Calculated properties

Crystal, Symmetry, System, Theory, Result, measured
VHoO4, #141, -, DFT (r2SCAN), crystallographic density Dx 5.92 g/cm^3; energy above the convex hull of competing phases -193 meV atom⁻¹, -
Fe3Cr5Ba, #164, -, DFT (r2SCAN), crystallographic density Dx 5.95 g/cm^3; energy above the convex hull of competing phases 96 meV atom⁻¹; cohesive energy 3.62 eV/atom; electronic DOS g(EF) 0.39 per eV per atom, -
Al2ZnSiO6, #14, -, DFT (r2SCAN), crystallographic density Dx 4.23 g/cm^3; energy above the convex hull of competing phases 96 meV atom⁻¹; cohesive energy 5.87 eV/atom, -
CoNi, R-3m, -, DFT (r2SCAN), crystallographic density Dx 9.18 g/cm^3; energy above the convex hull of competing phases 32 meV atom⁻¹; cohesive energy 4.68 eV/atom; electronic DOS g(EF) 1.08 per eV per atom, -
Cu3As, #12, nonmagnetic calculation, r2SCAN+rVV10, crystallographic density Dx 7.89 g/cm^3; cohesive energy 3.83 eV/atom; electronic DOS g(EF) 0.227 per eV per atom, Cu3As (hexagonal): density = 8 g/cm³
Sc3LuC3, #161, -, DFT-PBEsol, crystallographic density Dx 6.06 g/cm^3, -
Ca3MgSe4, Pm-3m, -, r2SCAN+rVV10, crystallographic density Dx 3.89 g/cm^3; energy above the convex hull of competing phases 45 meV atom⁻¹; cohesive energy 4.48 eV/atom, -
Tc3Ti5Sr8O24, #47, -, r2SCAN+U, crystallographic density Dx 5.53 g/cm^3; energy above the convex hull of competing phases 5 meV atom⁻¹, -
Ti2WO6, Pmn21, -, r2SCAN+U, crystallographic density Dx 5.34 g/cm^3; energy above the convex hull of competing phases 153 meV atom⁻¹, -
Co9MnZrTm5Si2, #156, -, DFT (r2SCAN), crystallographic density Dx 9.88 g/cm^3; energy above the convex hull of competing phases 64 meV atom⁻¹; electronic DOS g(EF) 0.45 per eV per atom, -
CrYLaO6, #5, -, DFT (r2SCAN), crystallographic density Dx 5.20 g/cm^3; energy above the convex hull of competing phases 5 meV atom⁻¹; cohesive energy 6.19 eV/atom, -
IrMnCsH6, #182, -, DFT (r2SCAN), crystallographic density Dx 4.97 g/cm^3; energy above the convex hull of competing phases -36 meV atom⁻¹; cohesive energy 3.10 eV/atom, -
ThTi2Fe9, R-3m, -, DFT (r2SCAN), crystallographic density Dx 8.08 g/cm^3; cohesive energy 4.87 eV/atom; electronic DOS g(EF) 0.507 per eV per atom, -
GeRu2O5, P-1, -, DFT (r2SCAN), crystallographic density Dx 6.58 g/cm^3; energy above the convex hull of competing phases 188 meV atom⁻¹; cohesive energy 5.00 eV/atom; electronic DOS g(EF) 0.23 per eV per atom, -
ScAg2SbO5, #5, -, r2SCAN+rVV10, crystallographic density Dx 6.31 g/cm^3; energy above the convex hull of competing phases 134 meV atom⁻¹; cohesive energy 4.73 eV/atom, -
Nd2K2Sb2O, #139, -, DFT (r2SCAN), crystallographic density Dx 4.66 g/cm^3; energy above the convex hull of competing phases 53 meV atom⁻¹; electronic DOS g(EF) 0.13 per eV per atom, -
ZrPd2BiS6, #10, -, r2SCAN+rVV10, crystallographic density Dx 5.49 g/cm^3; energy above the convex hull of competing phases 92 meV atom⁻¹; cohesive energy 4.35 eV/atom; electronic DOS g(EF) 0.19 per eV per atom, -
Sb2SiSe5, #14, -, r2SCAN+rVV10, crystallographic density Dx 5.00 g/cm^3; energy above the convex hull of competing phases 31 meV atom⁻¹; cohesive energy 3.33 eV/atom, -
IrBi4O9, #146, -, DFT (r2SCAN), crystallographic density Dx 9.91 g/cm^3; cohesive energy 3.98 eV/atom, -
Cu4I3Br, I-42m, -, DFT (r2SCAN), crystallographic density Dx 5.69 g/cm^3; energy above the convex hull of competing phases 32 meV atom⁻¹; cohesive energy 2.81 eV/atom, -
TiNiSiO5, #62, -, DFT (r2SCAN), crystallographic density Dx 4.05 g/cm^3; energy above the convex hull of competing phases -3 meV atom⁻¹; cohesive energy 6.21 eV/atom, -
Mn4N3, #166, -, DFT (r2SCAN), crystallographic density Dx 5.39 g/cm^3; energy above the convex hull of competing phases 82 meV atom⁻¹; cohesive energy 4.40 eV/atom; electronic DOS g(EF) 0.18 per eV per atom, -
Mn2Sc2S5, Cm, -, r2SCAN+rVV10, crystallographic density Dx 3.33 g/cm^3; energy above the convex hull of competing phases 16 meV atom⁻¹; cohesive energy 5.13 eV/atom, -
BeY2O4, #62, -, DFT (r2SCAN), crystallographic density Dx 4.58 g/cm^3; energy above the convex hull of competing phases 29 meV atom⁻¹; cohesive energy 6.93 eV/atom, -